Calculated properties

## substitutional N on an O site near the amorphous Al2O3/amorphous InGaZnO4 interface, d_int = 0.2 Å (in a-InGaZnO4, from interface #1)
HISS results
remark: one site in one model; a metastable level in HSE06; includes a wider rearrangement of the stack; an unsure charge correction; its depth differs with its charge; the same calculation in HSE06 missed its lab check
thermodynamic charge-state transition energy (+7/+6) measured from the valence band top of amorphous InGaZnO4: 1.86 eV

## O vacancy near the amorphous SiO2/amorphous InGaZnO4 interface (model 2), d_int = 1.7 Å (in a-SiO2, from interface #1)
r2SCAN meta-GGA results
remark: one site in one model; includes a wider rearrangement of the stack; the same calculation in HSE06 missed its lab check
thermodynamic charge-state transition energy (+2/0) measured from the valence band top of amorphous InGaZnO4: 1.47 eV